First-principles data

WNbSi₄ (space group C2/m, no. 12)
functional: DFT (PBE)
minimum distance between any two atoms: 2.646 angstrom

WTiGe₂Si₂ (space group C2, no. 5)
functional: DFT (PBEsol)
minimum distance between any two atoms: 2.510 angstrom

TaNbAl6 (space group C2/m)
functional: DFT (PBEsol)
minimum distance between any two atoms: 2.701 angstrom

HfTiGeSi3 (space group C2)
functional: DFT (PBEsol)
minimum distance between any two atoms: 2.575 angstrom

Co₃PtPd₂O₆ (space group C2/m, no. 12)
functional: DFT (LDA)
minimum distance between any two atoms: 1.862 angstrom

GaCuSSe (space group Cc, no. 9)
functional: DFT (PBEsol)
minimum distance between any two atoms: 2.257 angstrom

Ba2Bi2O2Se3 (space group C2/m)
functional: DFT (PBEsol)
minimum distance between any two atoms: 2.099 angstrom

AlInB₂Sb₄ (space group Cm, no. 8)
functional: DFT (PBEsol)
minimum distance between any two atoms: 2.269 angstrom

In₂Ni₃Sb₂ (space group C2/m, no. 12)
functional: DFT (r2SCAN)
minimum distance between any two atoms: 2.486 angstrom

W₂Ti (space group C2/m, no. 12)
functional: DFT (PBE)
minimum distance between any two atoms: 2.703 angstrom

alpha-diarsenic tritelluride
functional: DFT (PBE)
minimum distance between any two atoms: 2.665 angstrom

monoclinic ZrO2 (space group P21/c)
functional: DFT (PBEsol)
minimum distance between any two atoms: 2.050 angstrom

Zr₂HfN₃ (space group C2/m, no. 12)
functional: DFT (PBE)
minimum distance between any two atoms: 2.247 angstrom

LuLaS₃ (space group P2₁/m, no. 11)
functional: DFT (PBE)
minimum distance between any two atoms: 2.648 angstrom

ZnSnO3 (space group C2/m)
functional: DFT (PBE)
minimum distance between any two atoms: 1.908 angstrom

monoclinic Nb₆C₅
functional: DFT (PBEsol)
minimum distance between any two atoms: 2.101 angstrom

RhCo (space group C2/m)
functional: DFT (PBEsol)
minimum distance between any two atoms: 2.504 angstrom

Ni₄Pt₃ (space group C2/m, no. 12)
functional: DFT (PBE)
minimum distance between any two atoms: 2.491 angstrom

Mo₅W (space group P2/m, no. 10)
functional: DFT (PBEsol)
minimum distance between any two atoms: 2.705 angstrom

MoTiGe₂Si₂ (space group C2, no. 5)
functional: DFT (PBEsol)
minimum distance between any two atoms: 2.528 angstrom

Sb₄SeTe₅ (space group Cm, no. 8)
functional: DFT (PBEsol)
minimum distance between any two atoms: 2.788 angstrom

GaAlSe3 (space group Cm)
functional: DFT (PBEsol)
minimum distance between any two atoms: 2.397 angstrom

Ge₅SSe₂Te₂ (space group Cm, no. 8)
functional: DFT (PBEsol)
minimum distance between any two atoms: 2.503 angstrom

WMo2AlN4 (space group Cm)
functional: DFT (PBE)
minimum distance between any two atoms: 1.858 angstrom